According to r2SCAN with half a core hole, an O atom (neighbours Ga at 1.93 Å (which has 4 O), Zn at 1.97 Å (4 O), Zn at 1.99 Å (3 O), In at 2.16 Å (5 O); 2.54 Å from the defect) at an O vacancy (charge +2; the missing O was bonded to 1 Ga and 3 Zn; nearest metals Zn at 2.0 Å, Zn at 2.5 Å, Zn at 2.8 Å, Zn at 2.8 Å and Ga at 3.0 Å) in non-crystalline In–Ga–Zn oxide with [In]:[Ga]:[Zn] = 1:3:6 (remark: such values missed their lab check; a learned potential made the glass; includes a lasting rearrangement of the glass) has a shift of the onset of the O K-edge absorption (relative to the same atom without the defect) of 0.00 eV and a shift of the centroid of the O K-edge absorption (relative to the same atom without the defect) of -0.19 eV.

At the r2SCAN with a full core hole level, a hydroxyl's O at interstitial H (charge +1) in amorphous Ga-Zn oxide (Ga:Zn = 5:1) (remark: such values missed their lab check; a learned potential made the glass; some sites include a lasting rearrangement of the glass) shows a shift of the onset of the O K-edge absorption (relative to the same atom without the defect, mean over the 24 sites where it's bonded to 2 Ga) of 1.86 eV, a shift of the onset of the O K-edge absorption (relative to the same atom without the defect, mean over the 3 sites where it's bonded to 2 Ga and 1 Zn) of 1.49 eV, a shift of the onset of the O K-edge absorption (relative to the same atom without the defect, mean over the 4 sites where it's bonded to 1 Ga and 1 Zn) of 1.59 eV, a shift of the centroid of the O K-edge absorption (relative to the same atom without the defect, mean over 33 sites) of 0.98 eV, a shift of the centroid of the O K-edge absorption (relative to the same atom without the defect, lowest of 33 sites) of 0.34 eV and a shift of the centroid of the O K-edge absorption (relative to the same atom without the defect, highest of 33 sites) of 1.77 eV.

At the r2SCAN with a full core hole level, an O atom (neighbours Ga at 1.85 Å (which has 4 O), Ga at 1.92 Å (4 O), Ga at 2.01 Å (5 O), Zn at 2.22 Å (4 O); 2.58 Å from the defect) at an O vacancy (charge +2; the missing O was bonded to 1 Ga and 3 Zn; nearest metals Ga at 2.1 Å, Zn at 2.2 Å, Zn at 2.2 Å, Zn at 2.2 Å and Ga at 3.0 Å) in amorphous GaZnO_x (Ga/Zn = 1/1) (remark: such values missed their lab check; a learned potential made the glass; includes a lasting rearrangement of the glass) shows a shift of the onset of the O K-edge absorption (relative to the same atom without the defect) of 0.14 eV and a shift of the centroid of the O K-edge absorption (relative to the same atom without the defect) of -0.54 eV.

According to r2SCAN with a full core hole, an O atom (of a hydroxyl; neighbours In at 2.18 Å (which has 5 O), In at 2.26 Å (5 O), In at 2.28 Å (5 O); H at 0.999 Å; 1.0 Å from the defect) at interstitial H (charge +1; as a hydroxyl; nearest metals In at 2.5 Å, In at 2.5 Å, Zn at 2.6 Å, In at 2.7 Å and In at 2.7 Å) in low-density amorphous structure of InGaZnO4 at 4.75 grams per cubic centimetre (remark: such values missed their lab check; a learned potential made the glass) has a shift of the onset of the O K-edge absorption (relative to the same atom without the defect) of 1.96 eV and a shift of the centroid of the O K-edge absorption (relative to the same atom without the defect) of 1.17 eV.

According to r2SCAN with half a core hole, an O atom (neighbours Zn at 1.94 Å (which has 3 O), Zn at 2.00 Å (4 O), Zn at 2.00 Å (4 O), Zn at 2.09 Å (4 O); 2.35 Å from the defect) at an O vacancy (charge +2; the missing O was bonded to 4 Zn; nearest metals Zn at 2.0 Å, Zn at 2.4 Å, Zn at 2.4 Å, Zn at 2.5 Å and Zn at 3.2 Å) in amorphous In-Zn oxide (In:Zn = 1:5) (remark: such values missed their lab check; a learned potential made the glass; includes a lasting rearrangement of the glass) has a shift of the onset of the O K-edge absorption (relative to the same atom without the defect) of -0.02 eV and a shift of the centroid of the O K-edge absorption (relative to the same atom without the defect) of -0.38 eV.

According to LAK with a full core hole on r2SCAN geometries, an O atom (neighbours Ga at 1.84 Å (which has 4 O), Ga at 1.88 Å (3 O), Zn at 1.94 Å (4 O); 2.94 Å from the defect) at an O vacancy (charge 0; the missing O was bonded to 3 Ga; nearest metals Ga at 1.4 Å, Ga at 1.9 Å, Ga at 2.7 Å, Zn at 3.2 Å and Ga at 3.5 Å) in amorphous Ga-Zn oxide (Ga:Zn = 2:1) (remark: such values missed their lab check; a learned potential made the glass) has a shift of the onset of the O K-edge absorption (relative to the same atom without the defect) of -0.40 eV and a shift of the centroid of the O K-edge absorption (relative to the same atom without the defect) of 0.06 eV.

At the r2SCAN with half a core hole level, an O atom (of a hydroxyl; neighbours Ga at 1.90 Å (which has 5 O), Ga at 2.10 Å (6 O); H at 0.973 Å; 0.97 Å from the defect) at interstitial H (charge +1; as a hydroxyl; nearest metals Ga at 2.3 Å, Ga at 2.6 Å, Ga at 2.7 Å, Ga at 2.7 Å and Ga at 2.9 Å) in non-crystalline Ga2O3 (remark: such values missed their lab check; a learned potential made the glass) shows a shift of the onset of the O K-edge absorption (relative to the same atom without the defect) of 1.90 eV and a shift of the centroid of the O K-edge absorption (relative to the same atom without the defect) of 0.90 eV.

At the r2SCAN with half a core hole level, an O atom (neighbours Ga at 1.80 Å (which has 4 O), In at 2.05 Å (6 O), In at 2.16 Å (6 O); 2.2 Å from the defect) at an O vacancy (charge +2; the missing O was bonded to 1 In and 2 Ga; nearest metals Ga at 2.3 Å, In at 2.5 Å, Ga at 2.6 Å, In at 3.1 Å and In at 3.6 Å) in non-crystalline In–Ga–Zn oxide with [In]:[Ga]:[Zn] = 2:1:1 (remark: such values missed their lab check; a learned potential made the glass) shows a shift of the onset of the O K-edge absorption (relative to the same atom without the defect) of 0.19 eV and a shift of the centroid of the O K-edge absorption (relative to the same atom without the defect) of 0.23 eV.

According to LAK with a full core hole on r2SCAN geometries, an O atom (of a hydroxyl; neighbours Ga at 1.83 Å (which has 4 O), Ga at 2.07 Å (5 O); H at 0.983 Å; 0.98 Å from the defect) at interstitial H (charge +1; as a hydroxyl; nearest metals Ga at 2.3 Å, Ga at 2.6 Å, Ga at 2.6 Å, Ga at 2.7 Å and Ga at 2.9 Å) in amorphous InGaO_x (In/Ga = 1/5) (remark: such values missed their lab check; a learned potential made the glass) has a shift of the onset of the O K-edge absorption (relative to the same atom without the defect) of 2.06 eV and a shift of the centroid of the O K-edge absorption (relative to the same atom without the defect) of 0.76 eV.